Computed values

Task: estimate the PBEsol result for Hf2TiMoC4 in C2/m (-1% uniaxial strain along [010]).
Answer: computed E_gap 0.00 eV